Simulation summary

According to rev-vdW-DF2, Co(CH2CHCH2)(ad) + H(ad) → Co(ad) + CH3CHCH2(ad) on Co/Si-terminated CoSi(100) (remark: this method puts whole depositions too far uphill) has a reaction energy relative to isolated adsorbed species, without coadsorbate interactions of 0.48 eV. At the ωB97M-V//ωB97X-D3(BJ) level, the gas-phase dissociation TeEtCl⁻ → TeEt + Cl⁻ (remark: not checked against measurements) shows a dissociation energy (T = 0 K) of 0.57 eV. At the HSE06 on r2SCAN geometries level, a Ga atom (bonded to 4 O at 1.81 to 1.87 Å) in a-InGaZnO4 at a low density of 5.53 g/cm³ (defect-free, quenched sample 3) (remark: such values missed their lab check; a learned potential made the glass) shows a NQCC C_Q for Ga-71 of 18.0 MHz. At the ωB97M-V without VV10//ωB97X-D3(BJ) level, gaseous FeOF2 (name: difluorooxoiron) shows an electric dipole moment of 0.98 D. According to DD-r2SCAN, aluminum-site tantalum in wurtzite AlN (in its lowest form at each charge) (remark: not checked against measurements) has an algebraically smallest eigenvalue of Pij, the elastic dipole tensor, in the +1 charge state with EF at the valence-band edge (positive if the crystal expands) of 6.6 eV, a P2 (principal elastic dipole components ordered P1 ≤ P2 ≤ P3, positive = expansive), q = +1, EF = E_VBM of 9.6 eV and a largest eigenvalue of the defect force-dipole tensor at charge +1, with the Fermi level at the valence band edge (positive when the defect expands the lattice) of 9.9 eV. According to r2SCAN+rVV10//rev-vdW-DF2, C2H2* → CHC* + H* on Mo(111) (remark: the same calculation in rev-vdW-DF2 missed its lab check) has an activation barrier relative to the adsorbed reactant of 0.51 eV and an apparent activation barrier, referenced to the gas-phase reactant of -3.27 eV. At the HSE06 level, hafnium-site silicon in HfZrO4 (Pc) (polar orthorhombic phase, Hf and Zr in alternate (001) planes, charge +1, spin 1/2, about C1 symmetry, nucleus: Zr with 7 O at 2.10 to 2.22 Å, 2.14 Å from the atom with the most spin) (remark: the isotropic part lacks core polarization) shows an anisotropic component (A∥ − A_iso)/2 of the ⁹¹Zr hyperfine tensor of 0.50 MHz. According to r2SCAN, an O atom (bonded to 2 In and 1 Ga at 1.84 to 2.24 Å) in amorphous In-Ga mixed oxide with a molar In-to-Ga ratio of 1:1 (defect-free, quenched sample 1) (remark: such values missed their lab check; a learned potential made the glass) has a ¹⁷O quadrupole coupling constant (C_Q) of 5.64 MHz and an asymmetry parameter η of the electric field gradient tensor of 0.57.